Compound	System	Functional	Remark	Energy change from the stoichiometric interface (relative to O2 and N2 at 0 K, uncorrected) [eV per O replaced]
short-circuited RuO<sub>2</sub>(100)/Hf<sub>0.5</sub>Zr<sub>0.5</sub>O<sub>2</sub>(001)/RuO<sub>2</sub>(100) capacitor with a polar Pca2_1 film and O-terminated electrodes	8 cation planes thick, ordered alloy, rutile RuO2 strained to fit the film, abrupt single-domain model, polarization counted from cubic fluorite, with 1/2 O removed and 1/2 N added for each outermost cation at its top interface, polarized toward the top interface	spin-polarized r²SCAN+rVV10 on geometries relaxed without spin	not checked against measurements; an electrode reconstructed; an energy is sensitive to spin; the film became distorted at an interface; the reference film became distorted at an interface; includes any change in the interface's reconstruction	3.24